Calculated properties

According to r2SCAN, Nb self-diffusion in bulk bcc Nb (remark: this method missed its lab check) has a V_Nb formation energy of 2.80 eV and an energy of formation of a Nb self-interstitial of 3.86 eV.